Computed values

According to HSE06+D3(BJ), a two-dimensional (2D) nanosheet of ordered In₀.₅Ga₀.₅Se (uniaxially strained in-plane by +1.6%, normal to a shortest lattice vector) has a calculated smallest direct gap of 2.185 eV.

According to GGA-PBE, FeLaS₃ (R3m) (P = 1.5 GPa) has a magnetic moment of 0.0 μB/atom.

At the optB86b-vdW level, hexagonal diamond Si (P63/mmc) shows a calculated smallest direct gap of 1.063 eV. In experiments on Si (Fd-3m), the smallest direct gap is 3.34 eV (at zone centre).

At the r²SCAN level, ordered Sn₀.₅Si₀.₅O₂ (P-42₁m) shows a calculated band gap of 2.9 eV.

According to r²SCAN, Al4P3As (Amm2) (remark: without LO-TO splitting) has a highest zone-center phonon of 431 cm-1.

According to PBE+D3(BJ), VAsCl (Amm2) (biaxial ε∥ = -3%, (100) plane) (remark: doubtful) has a largest spin moment on one atom of 0.519 μB.

According to SCAN, P₂Te (P4/nmm) has a density of states within about 0.2 eV of the Fermi level of 0.341 states/eV per atom.

At the LDA level, CuAsPCl (P3m1) (remark: without LO-TO splitting) shows a highest zone-center phonon of 367 cm-1.